First-principles data

- fluorinated monoclinic HfO2(-111), with 18.3 F per nm², after 4.6 exchanges per nm² of O for 2 F, one impact of a neutral 50 eV Ar atom, incident along the normal, aimed at a point 0.1 Å from the highest Hf atom, on a line that passes 1.35 Å from F 1.2 Å above the top and 1.67 Å from F 1.0 Å above the top, slab at 0 K, depths below the host's highest atom, negative above it: r²SCAN molecular dynamics (remark: one trajectory, not a mean) projectile–nearest-atom separation at 0.8 fs 3.44 Å, projectile–nearest-atom separation at 5 fs 2.86 Å, projectile–nearest-atom separation at 9.2 fs 2.31 Å, projectile–nearest-atom separation at 13.5 fs 1.86 Å, projectile–nearest-atom separation at 18.1 fs 1.69 Å, projectile–nearest-atom separation at 23.7 fs 1.44 Å
- fluorine-terminated silicon (100) in the 2×1 reconstruction (one F at each end of every dimer), one impact of a neutral 5 eV Cl atom, incident along the normal, aimed at a point 0.1 Å from the highest Si atom, on a line that passes 0.59 Å from F 1.5 Å above the top and 0.10 Å from Si at the top, slab at 0 K, depths below the host's highest atom, negative above it: r²SCAN molecular dynamics (remark: one trajectory, not a mean) projectile–nearest-atom separation at 1.3 fs 3.24 Å, projectile–nearest-atom separation at 13.2 fs 2.63 Å, projectile–nearest-atom separation at 25.4 fs 2.05 Å, projectile–nearest-atom separation at 35.5 fs 1.79 Å, projectile–nearest-atom separation at 42.6 fs 1.91 Å, projectile–nearest-atom separation at 67.6 fs 2.64 Å
- a-SiO₂ with 1.4 free OH/nm², one impact of a neutral 50 eV Ar atom, incident at 55° from the normal, on a line that passes 1.36 Å from O 3.6 Å below the top and 1.60 Å from O 4.2 Å below the top, slab at 0 K, depths below the host's highest atom, negative above it: r²SCAN molecular dynamics (remark: one trajectory, not a mean; a learned potential made the glass) projectile–nearest-atom separation at 0.8 fs 3.34 Å, projectile–nearest-atom separation at 5 fs 2.93 Å, projectile–nearest-atom separation at 9.2 fs 2.63 Å, projectile–nearest-atom separation at 13.4 fs 2.47 Å, projectile–nearest-atom separation at 17.6 fs 2.50 Å, projectile–nearest-atom separation at 21.8 fs 2.70 Å
- pristine Ru(0001), one impact of a neutral 25 eV O atom, incident along the normal, aimed at a point 0.1 Å from the highest Ru atom, on a line that passes 0.10 Å from Ru at the top and 1.48 Å from Ru 2.0 Å below the top, slab at 0 K, depths below the host's highest atom, negative above it: r²SCAN molecular dynamics (remark: the pseudopotentials make the closest collision's repulsion too high; one trajectory, not a mean) projectile–nearest-atom separation at 22.3 fs 2.72 Å